Zr3RuZn2 [P4/mmm] | r2SCAN | volume 18 A^3/atom
Co8Mn3FeGa4 [Pm-3m] | PBEsol | volume 11 A^3/atom
PtP [R-3m] | r2SCAN | volume 16 A^3/atom
MnCoNi14 [Amm2], -3.6% uniaxial strain along [010] | r2SCAN | volume 11 A^3/atom